DFT results

MgGa2SiP4 (I-42m) was studied in PET-OMat-S+D3(BJ) (machine-learned potential), where its orientation-averaged phonon thermal conductivity at 300 K equals 24.66 W m-1 K-1, its 300 K lattice thermal conductivity (LTC) transverse to the c axis equals 26.12 W m-1 K-1, its phonon thermal conductivity along the c-axis at 300 K equals 21.73 W m-1 K-1 and its mean κ_lat of the monoisotopic crystal at T = 300 K equals 25.19 W m-1 K-1.
BAl3Sb4 (R3m) was studied in r²SCAN, where its average volume per atom equals 26.7 Å^3/atom.
K4FrBr5 (Immm) was studied in r²SCAN, where its electron effective mass equals 0.38 m_0.
YZrCu2Ge2 (P-6m2) was studied in SOGGA11, where its D(E) averaged from about 0.2 eV below to about 0.2 eV above E_F equals 0.412 states/eV per atom.
InP (-2% biaxial strain in the (110) plane) was studied in LDA, where its strain energy equals 8.499 meV per atom and its mean in-plane stress σ_∥ (positive = tensile) equals -2.758 GPa.
TaMoInC (P-6m2) was studied in PET-MAD-S 1.6 (machine-learned potential), where its C44 equals 80.55 GPa, its isotropic Poisson ratio (VRH) equals 0.306, its polycrystalline longitudinal elastic wave velocity v_l equals 4.739 km/s, its aggregate shear-wave velocity V_S equals 2.507 km/s and its Debye temperature Θ_D from the average sound velocity equals 336.9 K.
TaAsO5 (P4/nmm) was studied in r²SCAN, where its formation enthalpy equals -2.21 eV atom⁻¹.
Within r²SCAN, VAg3Au (Cmcm) (remark: not the ground state; doubtful) is found to have a mean bond length at the Ag site for 12-fold coordination of 2.866 Å.
AlSc2N3 (C2/m) was studied in r²SCAN, where its calculated min. direct gap equals 1.710 eV.
Hf2CO (I4_1/amd) was studied in r²SCAN, where its electron-phonon resistivity at 300 K equals 22.1 μΩ-cm.
AgCu2AlO4 (I-42m) was studied in r²SCAN, where its calculated E_g equals 0.22 eV.
Cs2KCuF6 (Fm-3m) (-2.4% biaxial strain in the (111) plane) was studied in HSE06, where its magnetic moment per atom equals 0.20 μ_B/atom.
Within HSE06, KLiMgO2 (C2/m) is found to have a formation enthalpy of -1.98 eV atom⁻¹.
Ga4AlSr (P6/mmm) was studied in PBEsol, where its directionally averaged bare plasma frequency equals 6.780 eV, its in-plane Drude plasma frequency equals 7.697 eV, its intraband plasma frequency ω_p (E ∥ c) equals 4.409 eV, its directionally averaged resistivity–mean free path product equals 11.37 10⁻¹⁶ Ω m², its resistivity–mean free path product in the basal plane equals 9.270 10⁻¹⁶ Ω m² and its bulk resistivity × MFP, c direction equals 20.79 10⁻¹⁶ Ω m².
CsCl-type CoSi (Pm-3m) (-0.5% uniaxial strain along [001]) was studied in PET-OMat-S (machine-learned potential), where its average volume per atom equals 10.8 Å^3/atom.
Within LDA, Al6Rh3Ni (Amm2) (remark: doubtful: it includes the strain energy of another functional's geometry) is found to have a formation enthalpy of -0.79 eV atom⁻¹.
V2TiSi2C5 (P3m1) (on the lattice of TiNb2Si2C5) was studied in r²SCAN-L, where its calculated E_g equals 0.00 eV.
GeC (Imm2) was studied in HSE06, where its calculated min. direct gap equals 2.389 eV.
Within HSE06, In7PAs6 (R3m) (at 6 GPa) is found to have a calculated E_g of 0.98 eV.
Within r²SCAN, CdZn5Te5Se (Cm) is found to have an average volume per atom of 28.6 Å^3/atom.
RuTa3N4 (P-6m2) was studied in r²SCAN, where its formation enthalpy equals -0.74 eV atom⁻¹.
Within HSE06+D3(BJ), Cd6TeS5 (Cm) (remark: without LO-TO splitting) is found to have a highest optical phonon frequency at Γ of 330 1/cm.
Within r²SCAN, Sc2CuRh3Si4 (C222) is found to have an average volume per atom of 15.2 Å^3/atom.
Within PBEsol, NiAs-type SnAu (remark: without LO-TO splitting) is found to have a highest optical phonon frequency at Γ of 163 1/cm.
Within r²SCAN, BiZnP (I2_12_12_1) is found to have a min. optical phonon freq. at Γ (imag. as negative) of 52.83 1/cm.
21R-SiC (+3.6% uniaxial strain along [1-100], other dimensions held) was studied in r²SCAN+rVV10, where its calculated E_g equals 1.96 eV. When unstrained SiC (21R, R3m) is measured, the band gap is 2.85 eV (indirect, exciton energy gap, free-exciton binding energy not added, low temperature, optical absorption and luminescence).
Within HSE06, In2Sc4Y2PN (I4/mmm) is found to have a D(E) averaged from about 0.4 eV below to about 0.4 eV above E_F of 0.425 states/eV per atom, a Voigt–Reuss–Hill shear modulus of 59.57 GPa, a modulus of elasticity (Hill average) of 145.2 GPa, a highest Γ-point phonon frequency of the simulation cell of 465.2 1/cm, an isotropic Poisson ratio (VRH) of 0.219 and a polycrystalline longitudinal elastic wave velocity v_l of 5.878 km/s.
Within HSE06+BSE, La2O3 (R-3) is found to have a 589 nm refractive index with excitonic contributions included of 2.080. Experimentally, La2O3 (phase not stated) has a refractive index of 1.88 (at 525 nm, approximate, for 500-550 nm).
Within HISS+SOC, CdAt2 (P-3m1) is found to have a calculated E_g of 1.52 eV.
ordered MgS0.25Te0.75 (Amm2) was studied in SevenNet-l3i5 (machine-learned potential), where its formation enthalpy equals -0.98 eV atom⁻¹.
CsRbIn2O4 (I-4) was studied in MACE-MPA-0 (machine-learned potential), where its average volume per atom equals 21.2 Å^3/atom.
Within G0W0+BSE, ZrSrO3 (Pnma) is found to have a 589 nm refractive index with excitonic contributions included of 2.141.